We ran r2SCAN+U on K2UMoO6 (I4/mmm) and found that its ⟨μ_spin(Mo)⟩ including induced moments is 2 μB.